Q: What does r²SCAN + SOC give for Sn$_{2}$GaInS$_{5}$ in Cmc2$_{1}$?
A: The spin-orbit-induced spin splitting in the valence band is 0.00 meV, the α (VB spin splitting) is 0.06 eV Å and the conduction band spin-splitting energy is 37 meV.

Task: estimate the r²SCAN + SOC result for baddeleyite-type TiO2 in P21/c.
Answer: spin-orbit-induced spin splitting in the valence band 0.00 meV, α (VB spin splitting) 0.00 eV Å, conduction band spin-splitting energy 0.00 meV and conduction band spin splitting parameter α$_{c}$ 0.00 eV Å

Q: What does r²SCAN + SOC give for minyulite (KAl$_{2}$(PO$_{4}$)$_{2}$(OH)·4H$_{2}$O)?
A: The spin-orbit-induced spin splitting in the valence band is 6 meV and the conduction band spin-splitting energy is 0.00 meV.

Q: What does r²SCAN + SOC give for TaRbOBr$_{4}$ in C2?
A: The spin-orbit-induced spin splitting in the valence band is 37 meV, the α (VB spin splitting) is 0.46 eV Å and the conduction band spin-splitting energy is 32 meV.

Task: estimate the r²SCAN + SOC result for PaCs$_{2}$OI$_{5}$ in I4mm.
Answer: spin-orbit-induced spin splitting in the valence band 0.00 meV, α (VB spin splitting) 0.09 eV Å, conduction band spin-splitting energy 10 meV and conduction band spin splitting parameter α$_{c}$ 0.06 eV Å

Q: What does r²SCAN + SOC give for AuRb$_{4}$Br$_{3}$ in Cmmm?
A: The spin-orbit-induced spin splitting in the valence band is 0.00 meV, the α (VB spin splitting) is 0.00 eV Å, the conduction band spin-splitting energy is 0.00 meV and the conduction band spin splitting parameter α$_{c}$ is 0.00 eV Å.

Q: What does r²SCAN + SOC give for Sc$_{2}$BiTl$_{3}$Se$_{6}$ in C2/m?
A: The spin-orbit-induced spin splitting in the valence band is 0.00 meV, the α (VB spin splitting) is 0.00 eV Å, the conduction band spin-splitting energy is 0.00 meV and the conduction band spin splitting parameter α$_{c}$ is 0.00 eV Å.

Q: What does r²SCAN + SOC give for Rb2AsCl5 in I4mm?
A: The spin-orbit-induced spin splitting in the valence band is 0.00 meV, the conduction band spin-splitting energy is 0.00 meV and the conduction band spin splitting parameter α$_{c}$ is 0.09 eV Å.

Task: estimate the r²SCAN + SOC result for SnSiTe$_{3}$ in C2/m.
Answer: spin-orbit-induced spin splitting in the valence band 0.00 meV, α (VB spin splitting) 0.00 eV Å, conduction band spin-splitting energy 0.00 meV and conduction band spin splitting parameter α$_{c}$ 0.00 eV Å

Q: What does r²SCAN + SOC give for MgB2C2 in Pnnm?
A: The spin-orbit-induced spin splitting in the valence band is 0.00 meV, the α (VB spin splitting) is 0.00 eV Å, the conduction band spin-splitting energy is 0.00 meV and the conduction band spin splitting parameter α$_{c}$ is 0.00 eV Å.

Task: estimate the r²SCAN + SOC result for Ba(OH)Br (barium hydroxybromide) in Pnma.
Answer: spin-orbit-induced spin splitting in the valence band 0.00 meV, α (VB spin splitting) 0.00 eV Å, conduction band spin-splitting energy 0.00 meV and conduction band spin splitting parameter α$_{c}$ 0.00 eV Å

Q: What does r²SCAN + SOC give for Ag$_{3}$IF$_{2}$ in C2/m?
A: The spin-orbit-induced spin splitting in the valence band is 0.00 meV, the α (VB spin splitting) is 0.00 eV Å, the conduction band spin-splitting energy is 0.00 meV and the conduction band spin splitting parameter α$_{c}$ is 0.00 eV Å.

Q: What does r²SCAN + SOC give for AuTaS3 in Pnma?
A: The spin-orbit-induced spin splitting in the valence band is 0.00 meV, the α (VB spin splitting) is 0.00 eV Å, the conduction band spin-splitting energy is 0.00 meV and the conduction band spin splitting parameter α$_{c}$ is 0.00 eV Å.

Task: estimate the r²SCAN + SOC result for C9H13NO2S in P21.
Answer: spin-orbit-induced spin splitting in the valence band 0.00 meV and conduction band spin-splitting energy 0.00 meV

Q: What does r²SCAN + SOC give for Au$_{2}$KCsSe$_{2}$ in Amm2?
A: The spin-orbit-induced spin splitting in the valence band is 0.00 meV, the α (VB spin splitting) is 0.07 eV Å and the conduction band spin-splitting energy is 7 meV.

Q: What does r²SCAN + SOC give for NH4Au(SCN)2 in C2/c?
A: The spin-orbit-induced spin splitting in the valence band is 0.00 meV, the α (VB spin splitting) is 0.00 eV Å, the conduction band spin-splitting energy is 0.00 meV and the conduction band spin splitting parameter α$_{c}$ is 0.00 eV Å.

Task: estimate the r²SCAN + SOC result for IrPTe in Pca2$_{1}$.
Answer: spin-orbit-induced spin splitting in the valence band 130 meV, conduction band spin-splitting energy 7 meV and conduction band spin splitting parameter α$_{c}$ 0.18 eV Å

Q: What does r²SCAN + SOC give for Sr$_{5}$O$_{4}$ in I4/m?
A: The spin-orbit-induced spin splitting in the valence band is 0.00 meV, the α (VB spin splitting) is 0.00 eV Å, the conduction band spin-splitting energy is 0.00 meV and the conduction band spin splitting parameter α$_{c}$ is 0.00 eV Å.

Q: What does r²SCAN + SOC give for RhK$_{2}$O$_{2}$F in P$\bar{3}$m1?
A: The spin-orbit-induced spin splitting in the valence band is 0.00 meV, the α (VB spin splitting) is 0.00 eV Å, the conduction band spin-splitting energy is 0.00 meV and the conduction band spin splitting parameter α$_{c}$ is 0.00 eV Å.

Task: estimate the r²SCAN + SOC result for AuCuS in Cmcm.
Answer: spin-orbit-induced spin splitting in the valence band 0.00 meV, α (VB spin splitting) 0.00 eV Å, conduction band spin-splitting energy 0.00 meV and conduction band spin splitting parameter α$_{c}$ 0.00 eV Å

Task: estimate the r²SCAN + SOC result for C$_{16}$H$_{18}$ClNO$_{2}$S in P$\bar{1}$.
Answer: spin-orbit-induced spin splitting in the valence band 0.00 meV, α (VB spin splitting) 0.00 eV Å, conduction band spin-splitting energy 0.00 meV and conduction band spin splitting parameter α$_{c}$ 0.00 eV Å

Q: What does r²SCAN + SOC give for anhydrite (calcium sulfate) in Cmcm?
A: The spin-orbit-induced spin splitting in the valence band is 0.00 meV, the α (VB spin splitting) is 0.00 eV Å, the conduction band spin-splitting energy is 0.00 meV and the conduction band spin splitting parameter α$_{c}$ is 0.00 eV Å.

Task: estimate the r²SCAN + SOC result for InK$_{3}$P$_{2}$ in Ibam.
Answer: spin-orbit-induced spin splitting in the valence band 0.00 meV, α (VB spin splitting) 0.00 eV Å, conduction band spin-splitting energy 0.00 meV and conduction band spin splitting parameter α$_{c}$ 0.00 eV Å

Q: What does r²SCAN + SOC give for HfCs$_{2}$Se$_{3}$ in Cmcm?
A: The spin-orbit-induced spin splitting in the valence band is 0.00 meV, the α (VB spin splitting) is 0.00 eV Å, the conduction band spin-splitting energy is 0.00 meV and the conduction band spin splitting parameter α$_{c}$ is 0.00 eV Å.